Formula	Case	Functional	Remark	Result
amorphous Ga2O3 (a-Ga2O3)	Ga atom (bonded to 4 O at 1.82 to 1.85 Å), pristine structure from quench run 6	HSE06 on r2SCAN geometries	such values missed their lab check; a learned potential made the glass	⁷¹Ga NMR quadrupolar coupling parameter C_Q -17.6 MHz
gallium zinc oxide (amorphous, 5 Ga per 1 Zn)	Ga atom (neighbours O at 1.90, 1.93, 2.00 and 2.08 Å; H at 1.63 Å; nearest metal Ga at 2.85 Å; 1.63 Å from the defect) at interstitial H (charge -1; as H on metal; nearest metals Ga at 1.6 Å, Ga at 1.6 Å, Ga at 2.9 Å, Ga at 3.0 Å and Ga at 3.3 Å)	r2SCAN	such values missed their lab check; a learned potential made the glass; usually not the lowest form at this charge	⁷¹Ga NMR quadrupolar coupling parameter C_Q -21.7 MHz; quadrupolar asymmetry 0.64